Simulation summary

At the DFT (r2SCAN) level, Rh2Si3Bi (space group P2_1/m, no. 11) shows a ρ_calc of 7.62 g/cm3, an energy relative to competing phases of 78 meV per atom, a cohesive energy per atom of 5.02 eV atom⁻¹ and a N(EF) of 0.22 per eV per atom.
At the r²SCAN+rVV10 level, Ba2Zn4Mn2As2Te5 (space group I-4m2, no. 119) shows a ρ_calc of 5.68 g/cm3, an energy relative to competing phases of 84 meV per atom and a cohesive energy per atom of 3.27 eV atom⁻¹.